a free-standing (-111) film of 5 cation layers cut from monoclinic (P21/c) ZrO2, 2×1 cell, bare / r2SCAN+rVV10 (remark: not checked against measurements) / mean bond length in cation layer 1 (counted from the surface, mean of both faces) 2.123 Å / mean bond length in cation layer 2 (counted from the surface, mean of both faces) 2.143 Å / mean bond length in cation layer 3 (counted from the surface, mean of both faces) 2.142 Å
isolated slab with 8 metal-atom layers built from bulk P21/c Hf<sub>0.5</sub>Zr<sub>0.5</sub>O<sub>2</sub> in the (-101) orientation, clean slab, biaxial strain ε = +3%, Hf planes alternating with Zr planes / r2SCAN+rVV10 (remark: not checked against measurements) / mean bond length in cation layer 1 (counted from the surface, mean of both faces) 2.048 Å / mean bond length in cation layer 2 (counted from the surface, mean of both faces) 2.149 Å / mean bond length in cation layer 3 (counted from the surface, mean of both faces) 2.181 Å / mean bond length in cation layer 4 (counted from the surface, mean of both faces) 2.151 Å
isolated slab with 6 metal-atom layers built from bulk P21/c HfO<sub>2</sub> in the (001) orientation, surface excess of 1 O per 26 Å² on each side, as peroxo species / r2SCAN+rVV10 (remark: not checked against measurements) / mean bond length in cation layer 1 (counted from the surface, mean of both faces) 2.092 Å / mean bond length in cation layer 2 (counted from the surface, mean of both faces) 2.126 Å / mean bond length in cation layer 3 (counted from the surface, mean of both faces) 2.125 Å